Computed values

Within PBEsol, Si: the Si(001) surface with 1 B, 2 P and 2 H added, and 2 Si removed, structure 16c9bf is found to have an energy relative to the initial configuration of 0.56 eV.